Computed values

PBEsol ΔSCF on r²SCAN+rVV10 geometries predicts that a C atom (in CHO2; bonded to H and 2 O) of reacted HCOOH (split into CHO2 (on Hf) and H (on O)) on amorphous HfO2 with 6.7 F per nm² (coverage 0.84 per nm²) (remark: not checked against measurements; one small patch, and a learned potential made the glass; the surface is metastable, as it has a lower form; other products may be lower; less sure, as electrons probably drifted into a level that the hole pulls down) has a core-level C 1s binding-energy shift (relative to C bonded to H and 2 O in gaseous HCOOH) of -1.68 eV.